DFT results

| Crystal | System | Functional | Remark | Stable charge across the gap of Si [e] |
|---|---|---|---|---|
| interstitial O near the interface of HfO2/SiO2 on Si(110) | 0.7 Å into the amorphous SiO2 from interface 3, the second interface of SiO2 with HfO2, bonded to 1 Hf + 1 O at charge 0, bonded to 3 Hf at charge -2 | HSE06 hybrid DFT | one site in one model; shallow levels aren't counted; the defect moves or rebonds away from this site; its depth differs with its charge | -2 |
| Si-O• centre near the interface of SiO2 on Si(001), model 4 | depth in a-SiO2 = 7.4 Å, relative to interface 1 | TASK | one site in one model; shallow levels aren't counted | -1 |
| F-decorated •Si≡Si_3 center in the near-interface region of a HfO2/Si(001) stack | 0.7 Å above the lower Si(001)/HfO2 interface, in the Si, interface 2 | r2SCAN meta-GGA | one site in one model; shallow levels aren't counted; a lower structure may be missing; the passivant also bonds to other atoms | 0.00 |
| Si4O5N2/Si(001) interface with a nearby oxygen vacancy | 0.6 Å into the Si from interface 2, at a site bonded to 2 Si | r2SCAN meta-GGA | one site in one model; shallow levels aren't counted; a nearby site is lower; a lower state of another sort isn't counted | 0.00 |